cubic AuFe4Nb in #216, in the ZrFe4Au lattice
functional: r2SCAN
mean NN distance: 2.591 Å
average distance from the Nb site to its 16 nearest neighbors: 2.922 Å

orthorhombic MgO4Sn3 in #38, sheared by +4.5% between the [010] and [100] axes
functional: LDA
elastic strain energy: 9.200 meV per atom
stress in shear: 3.878 GPa

Ni3Si in P63/mmc
functional: r²SCAN-L
density of states within about 0.2 eV of the Fermi energy: 0.639 states/eV per atom
relative energy E_rel (reference: Pm-3m structure): 28.15 meV per atom

tetragonal Ga2InSb3 in #119, at 2 GPa
functional: PET-MAD-S 1.6+D3(BJ) (machine-learned potential)
average κL at 300 K: 13.44 W/m·K
κL perpendicular to c at 300 K: 15.00 W/m·K
Tr(κL)/3 at 300 K with zero isotopic mass variance: 13.59 W/m·K